First-principles data

Q: What does LAK on r2SCAN geometries give for an H atom (neighbours Zn at 1.64 Å (which has 3 O), In at 1.98 Å (5 O); nearest O at 2.70 and 2.76 Å) at an O vacancy holding one H (charge 0; as H on metal; the missing O was bonded to 3 In and 1 Zn; nearest metals Zn at 1.8 Å, In at 2.2 Å, In at 2.4 Å, In at 2.6 Å and Zn at 3.0 Å) in InGaZnO4 in the amorphous phase (remark: a learned potential made the glass; it may ionize in a larger cell; this form is never the stable one in HSE06)?
A: The N_s↑ − N_s↓ in the atom's PAW sphere is 0.001 electrons.

Q: What does r²SCAN give for an O atom (neighbours Ga at 1.82 Å (which has 3 O), Ga at 1.88 Å (4 O), Ga at 2.00 Å (5 O); 1.69 Å from the defect) at an O vacancy holding one H (charge 0; as H on metal; the missing O was bonded to 3 Ga; nearest metals Ga at 1.9 Å, Ga at 1.9 Å, Ga at 2.5 Å, Ga at 3.3 Å and Ga at 3.5 Å) in In-Ga-O in the amorphous phase (In:Ga at. ratio 1:5) (remark: a learned potential made the glass; this form is never the stable one in HSE06)?
A: The N_s↑ − N_s↓ in the atom's PAW sphere is 0.008 electrons and the on-site p spin magnetisation within the PAW radius is 0.079 electrons.

Task: estimate the LAK on r2SCAN geometries result for an O atom (neighbours Ga at 1.79 Å (which has 3 O), Ga at 2.02 Å (5 O), Ga at 2.16 Å (5 O); 3.0 Å from the defect) at an O vacancy (charge +1; the missing O was bonded to 3 Ga; nearest metals Ga at 1.5 Å, Ga at 1.7 Å, Ga at 3.0 Å, Ga at 3.2 Å and Ga at 3.6 Å) in Ga-Zn-O in the amorphous phase (Ga:Zn at. ratio 5:1) (remark: a learned potential made the glass; this form is never the stable one in HSE06).
Answer: N_s↑ − N_s↓ in the atom's PAW sphere 0.004 electrons and on-site p spin magnetisation within the PAW radius 0.078 electrons